[rev-vdW-DF2] one Ir atom adsorbed on Si(111) with each topmost Si atom capped by a single F (remark: the same calculation in r2SCAN+rVV10 missed its lab check on metal adatoms; it lies within the top layers, so is no ordinary adatom; an idealized termination): ΔE_ads from the free atom (negative = exothermic) = -5.971 eV
[DFT-PBEsol] single W adatom on monolayer h-BN (remark: the same calculation in r2SCAN+rVV10 missed its lab check on metal adatoms): ΔE_ads from the free atom (negative = exothermic) = -0.321 eV
[RPBE] single N atom adsorbed on Cu(111) (remark: not checked against measurements): ΔE_ads from the free atom (negative = exothermic) = -3.303 eV
[DFT-PBEsol] single W adatom on one layer of pseudomorphic Ag on Ru(0001) (remark: the same calculation in r2SCAN+rVV10 missed its lab check on metal adatoms; the adatom is metastable, as it's lower once it enters or rearranges the surface; the added element's arrangement is assumed): ΔE_ads from the free atom (negative = exothermic) = -2.814 eV
[r2SCAN+rVV10] Ru/Pd(2 ML)/W(110) (single adatom, pseudomorphic film) (remark: this method missed its lab check on metal adatoms; the adatom is metastable, as it's lower once it enters or rearranges the surface; the added element's arrangement is assumed): ΔE_ads from the free atom (negative = exothermic) = -4.568 eV
[r2SCAN+rVV10] single O atom adsorbed on Ag(111) (remark: not checked against measurements): ΔE_ads from the free atom (negative = exothermic) = -3.326 eV
[r2SCAN+rVV10] adsorbed Cu monomer on Ir(111) stretched biaxially by 1.5% (remark: this method missed its lab check on metal adatoms; the program warned about an electronic state): ΔE_ads from the free atom (negative = exothermic) = -3.701 eV
[DFT-PBEsol] single Y adatom on monolayer MoS2 (remark: the same calculation in r2SCAN+rVV10 missed its lab check on metal adatoms): ΔE_ads from the free atom (negative = exothermic) = -2.709 eV
[r2SCAN+rVV10] isolated Cu adatom on Co(0001) with 25% Zr in the top layer (remark: this method missed its lab check on metal adatoms; the added element's arrangement is assumed): ΔE_ads from the free atom (negative = exothermic) = -3.890 eV
[DFT-PBEsol] a single In adatom on bare InAs(110) (remark: the same calculation in r2SCAN+rVV10 missed its lab check on metal adatoms): ΔE_ads from the free atom (negative = exothermic) = -2.116 eV
[RPBE] single Si atom adsorbed on Ni(111) (remark: not checked against measurements): ΔE_ads from the free atom (negative = exothermic) = -4.692 eV
[r2SCAN+rVV10] single Mo atom adsorbed on Rh(110) (remark: this method missed its lab check on metal adatoms; the adatom is metastable, as it's lower once it enters or rearranges the surface; the slab's magnetism may be an artefact): ΔE_ads from the free atom (negative = exothermic) = -5.244 eV
[r2SCAN+rVV10] single adsorbed Al atom on Al(111) surface-alloyed with Ge to 25% of the top layer (remark: this method missed its lab check on metal adatoms; the added element's arrangement is assumed): ΔE_ads from the free atom (negative = exothermic) = -2.787 eV
[rev-vdW-DF2] isolated In adatom on the bare InP(110) surface (remark: the same calculation in r2SCAN+rVV10 missed its lab check on metal adatoms): ΔE_ads from the free atom (negative = exothermic) = -1.979 eV
[r2SCAN+rVV10] isolated Mo adatom on Ta(110) with 25% Al in the top layer (remark: this method missed its lab check on metal adatoms; the added element's arrangement is assumed): ΔE_ads from the free atom (negative = exothermic) = -4.833 eV
[r2SCAN+rVV10] single Co adatom on monolayer MoTe2 (remark: this method missed its lab check on metal adatoms; the adatom is metastable, as it's lower once it enters or rearranges the surface): ΔE_ads from the free atom (negative = exothermic) = -2.013 eV
[r2SCAN+rVV10] single W atom adsorbed on Mo(100) (remark: this method missed its lab check on metal adatoms; the slab's magnetism may be an artefact): ΔE_ads from the free atom (negative = exothermic) = -7.366 eV
[RPBE] isolated W adatom on the bare ZrN(100) surface (remark: the same calculation in r2SCAN+rVV10 missed its lab check on metal adatoms; the program warned about an electronic state): ΔE_ads from the free atom (negative = exothermic) = -3.482 eV
[r2SCAN+rVV10] single S atom adsorbed on Pt(111) (remark: not checked against measurements; the program warned about an electronic state): ΔE_ads from the free atom (negative = exothermic) = -5.405 eV
[rev-vdW-DF2] a single Au adatom on bare TiN(100) (remark: the same calculation in r2SCAN+rVV10 missed its lab check on metal adatoms; the program warned about an electronic state): ΔE_ads from the free atom (negative = exothermic) = -2.546 eV